zirconium nickel arsenide (ZrNi$_{2}$As$_{2}$) (space group No. 139) (constrained to the ZrNi$_{2}$P$_{2}$ lattice) was studied in r2SCAN, where its reflectivity at 589 nm equals 55.09 %, its RI at 589 nm equals 2.948, its k at 589 nm equals 3.267, its RI at 193 nm equals 2.443 and its k at 193 nm equals 2.333.